optB88-vdW run on Ag2PS3 (space group Imm2) finished: formation energy from the elements = -0.21 eV per atom
HSE06 run on cubic BiCuLi2 (space group No. 216) (remark: doubtful: it includes the strain energy of another functional's geometry) finished: formation energy from the elements = -0.40 eV per atom
PBEsol run on tetragonal As5BIn4 (space group No. 82) finished: formation energy from the elements = -0.09 eV per atom
PET-OMAD-S (machine-learned potential) run on tetragonal Au2S4SiZn (space group No. 121) finished: formation energy from the elements = -0.33 eV per atom
r2SCAN run on cubic AlNiPtTi (space group No. 216) finished: formation energy from the elements = -0.85 eV per atom
HSE06 run on orthorhombic AuPd2V (space group No. 69) finished: formation energy from the elements = -0.46 eV per atom
r2SCAN+SOC run on hexagonal AuInN2Zr4 (space group No. 187) finished: formation energy from the elements = -1.23 eV per atom
r2SCAN+rVV10 run on monoclinic Hf3Sb4Y4Zr (space group No. 12) finished: formation energy from the elements = -0.89 eV per atom
MS0 run on Pd6In3Hf2Ga (space group Cmmm) finished: formation energy from the elements = -0.70 eV per atom
HSE06 run on triclinic CsF6HHf (space group No. 1) finished: formation energy from the elements = -3.23 eV per atom
AM05 run on trigonal AgNi2Ru3 (space group No. 156) finished: formation energy from the elements = 0.17 eV per atom
HSE06 run on cubic NbV2 (space group No. 227) (remark: doubtful: it includes the strain energy of another functional's geometry) finished: formation energy from the elements = -0.09 eV per atom
PET-OMat-S (machine-learned potential) run on trigonal AlNaTe2 (space group No. 164) finished: formation energy from the elements = -0.63 eV per atom
r2SCAN run on monoclinic MoO4Zn (space group No. 13) finished: formation energy from the elements = -2.02 eV per atom [measured: MoO4Zn (P-1): formation enthalpy = -1139.7 kJ/mol, or -1.9687 eV/atom]
r2SCAN run on MgCdHgTe3 (space group Imm2) finished: formation energy from the elements = -0.60 eV per atom
vdW-DF-cx run on cubic IrNb6Pt (space group No. 200) finished: formation energy from the elements = -0.41 eV per atom
PET-OMAD-S (machine-learned potential) run on tetragonal Cu2MgS4Si (space group No. 121) finished: formation energy from the elements = -0.75 eV per atom
OFR2 run on Hf4AsSnN2 (space group P-6m2) finished: formation energy from the elements = -1.30 eV per atom
PBEsol run on famatinite Cu3SbS4 (space group I-42m) finished: formation energy from the elements = -0.27 eV per atom [measured: formation enthalpy = -200 kJ/mol (298 K, EMF)]
LDA run on trigonal Ag2Ca3P4Zn2 (space group No. 164) (remark: doubtful: it includes the strain energy of another functional's geometry) finished: formation energy from the elements = -0.74 eV per atom
PET-OMat-S (machine-learned potential) run on tetragonal Ir3Ti4W (space group No. 139) finished: formation energy from the elements = -0.74 eV per atom
r2SCAN+D3(BJ) run on Li3MgZn6Al2 (space group R3m) finished: formation energy from the elements = -0.17 eV per atom
PBEsol run on monoclinic CdLi2Se3SiTe (space group No. 8) finished: formation energy from the elements = -0.71 eV per atom
r2SCAN run on CuAg2C3N3S3 (space group Cm) finished: formation energy from the elements = 0.17 eV per atom